Simulation summary

[HSE06] InLu2YMg2 (P3m1, #156): near-Fermi-level density of states (DOS, window half-width ≈ 0.4 eV) = 0.564 states/eV per atom, modulus of rigidity (Hill average) = 33.35 GPa, modulus of elasticity (Hill average) = 82.39 GPa, ω_max(Γ) of the simulation cell = 239.8 1/cm, E_mix (ref. Mg2Y3In and Mg2Lu3In, both P-3m1) = -3.194 meV per atom, VRH Poisson's ratio = 0.235